DFT results

compound & space group & method & result \\
\hline
rhombohedral O$_{9}$Sr$_{3}$W$_{2}$ & R-3c & r2SCAN meta-GGA & zz component of the Sr electric-field-gradient tensor in its principal axis system -0.97 ×10²¹ V/m²; EFG asymmetry parameter η at the Sr site 0.85; Sr quadrupolar coupling constant C$_{Q}$ (absolute value) 7.16 MHz; highest nuclear quadrupole resonance frequency of strontium 1.12 MHz; zz component of the W electric-field-gradient tensor in its principal axis system 24.3 ×10²¹ V/m²; EFG asymmetry parameter η at the W site 0.00 \\
tetragonal AlGeNi$_{6}$ & P4/mmm & r2SCAN meta-GGA & zz component of the Al electric-field-gradient tensor in its principal axis system -0.04 ×10²¹ V/m²; zz component of the Ge electric-field-gradient tensor in its principal axis system 0.60 ×10²¹ V/m²; EFG asymmetry parameter η at the Ge site 0.00; Ge quadrupolar coupling constant C$_{Q}$ (absolute value) 2.82 MHz; highest nuclear quadrupole resonance frequency of germanium 0.471 MHz \\
tetragonal Ga$_{4}$LaZn$_{3}$ & P4/mmm & r2SCAN meta-GGA & V/N 18.7 A^3/atom \\
trigonal Se$_{2}$Ta$_{2}$Te$_{4}$Ti & P3m1 & r2SCAN+rVV10 & formation energy from the elements -0.64 eV per atom \\
orthorhombic IrRhRuTi & Pmmm & r2SCAN meta-GGA & DOS at E$_{F}$ with SOC 1.03 per eV per atom; E$_{coh}$ (SOC) 6.16 eV per atom \\
cubic Co$_{5}$GaS$_{8}$ & F-43m & r2SCAN meta-GGA & zz component of the Ga electric-field-gradient tensor in its principal axis system 0.36 ×10²¹ V/m²; EFG asymmetry parameter η at the Ga site 0.00; Ga quadrupolar coupling constant C$_{Q}$ (absolute value) 1.50 MHz; highest nuclear quadrupole resonance frequency of gallium 0.750 MHz \\
orthorhombic PRu$_{5}$Ta$_{2}$ & Pbam & r2SCAN meta-GGA & imaginary dielectric function ε$_{2}$ (interband only) at 3 eV 33; imaginary dielectric function ε$_{2}$ (interband only) at 5 eV 18 \\
orthorhombic Al$_{5}$Ru$_{6}$Si & Cmmm & r2SCAN meta-GGA & resistivity–mean free path product along the worst axis 8.44 ×10⁻¹⁶ Ω m² \\